Computed values

monoclinic PtIrTeSe3 (space group P2/m) | r2SCAN | shear modulus of elasticity: 36 GPa | E: 93 GPa
HfZr (space group R-3m) | r2SCAN+D4 | shear modulus of elasticity: 39 GPa | E: 103 GPa
tetragonal Y6Bi2O6Te (space group I4/mmm) | r2SCAN | shear modulus of elasticity: 39 GPa | E: 100 GPa
SrPb2O (space group I4/mmm) | r2SCAN+rVV10 | shear modulus of elasticity: 24 GPa | E: 63 GPa
tetragonal Sr4As2O (space group I4/mmm) | r2SCAN+rVV10 | shear modulus of elasticity: 37 GPa | E: 90 GPa
rhombohedral PtGa2Te2 (space group R-3m) | r2SCAN | shear modulus of elasticity: 14 GPa | E: 37 GPa
Y3Pt3InSb2 (space group Imm2) | r2SCAN | shear modulus of elasticity: 40 GPa | E: 105 GPa
monoclinic RbLi2ErBr4Cl2 (space group C2) | r2SCAN+rVV10 | shear modulus of elasticity: 8 GPa | E: 20 GPa
MgBeAl3B7 (space group P-6m2) | r2SCAN | shear modulus of elasticity: 105 GPa | E: 263 GPa
trigonal Sb2Te2Se (space group P-3m1) | r2SCAN+rVV10 | shear modulus of elasticity: 17 GPa | E: 43 GPa
orthorhombic Zn3GaSbTe3 (space group Pmm2) | r2SCAN+rVV10 | shear modulus of elasticity: 27 GPa | E: 69 GPa
tetragonal LiUN2 (space group I41/amd) | r2SCAN | shear modulus of elasticity: 69 GPa | E: 181 GPa
monoclinic InSiSe3 (space group C2/m) | r2SCAN+rVV10 | shear modulus of elasticity: 18 GPa | E: 46 GPa
tetragonal vanadium disulfide (VS2) (space group I-42d) | r2SCAN | shear modulus of elasticity: 11 GPa | E: 25 GPa
rhombohedral ThSn6Ru4Te6 (space group R-3) | PBEsol | shear modulus of elasticity: 54 GPa | E: 135 GPa
rhombohedral ordered MgTe0.5S0.5 (space group R3m) | r2SCAN+rVV10 | shear modulus of elasticity: 16 GPa | E: 44 GPa
cubic La6Mg23Bi (space group Fm-3m) | r2SCAN | shear modulus of elasticity: 23 GPa | E: 59 GPa
LaSc2O4 (space group Cmcm) | r2SCAN | shear modulus of elasticity: 88 GPa | E: 225 GPa
LaPd3Se4 (space group Pm-3n) | r2SCAN | shear modulus of elasticity: 28 GPa | E: 75 GPa
rhombohedral barium hexafluorotitanate (BaTiF6) (space group R-3m) | r2SCAN+rVV10 | shear modulus of elasticity: 30 GPa | E: 77 GPa
Sc4Tc3Ni (space group Im-3m) | r2SCAN | shear modulus of elasticity: 37 GPa | E: 103 GPa
tetragonal Ti2O2Te (space group P42/nmc) | r2SCAN+U | shear modulus of elasticity: 48 GPa | E: 127 GPa
Fe2Ni (space group Cmcm) | r2SCAN | shear modulus of elasticity: 67 GPa | E: 179 GPa
cubic In5Sn24Sb5 (space group F-43m) | r2SCAN | shear modulus of elasticity: 19 GPa | E: 48 GPa